ScInN$_{2}$ (R-3m, no. 166) | DFT (PBEsol) | formation enthalpy -0.96 eV atom⁻¹
Sr$_{2}$ZrSnO$_{6}$ (I4/m, no. 87) | DFT-LDA | calculated bandgap energy 4.04 eV
alpha-quartz SiO2 (P3221), +1.5% uniaxial strain along [0001] | DFT (PBEsol) | static relative permittivity 4.6 [experiment: unstrained SiO2 (quartz, P3121): static permittivity 4.4 (298 K, high frequency)]
Mg2ZnO3 (P-3m1), -0.8% biaxial strain in the (0001) plane | DFT (PBEsol) | lowest zone-center optical phonon frequency (negative if imaginary) 145.1 cm^-1 | ε$_{∞}$ (isotropic average) 3.696 | directionally averaged long-wavelength refractive index 1.923 | linear birefringence (e-ray index minus o-ray index) -0.013